orthorhombic Ti4N in Cmmm | r²SCAN | formation energy from the elements -0.84 eV per atom
cubic La3SiBr3 in I4_132 | r²SCAN+rVV10 | formation energy from the elements -1.71 eV per atom
RuMo7Se16 in P1 | r²SCAN+rVV10 | formation energy from the elements -0.65 eV per atom
2H-BaNiO3 in P63/mmc | r²SCAN | formation energy from the elements -1.96 eV per atom